Simulation summary

We ran PBEsol on Cl segregant at the Σ11 (113)[1-10] STGB in fcc Cu (one solute per 0.85 nm² of boundary area) (remark: the same calculation in r2SCAN missed its lab check) and found that its solute binding energy at the most stable site relative to a substitutional site in bulk Cu, negative if bound is -0.46 eV.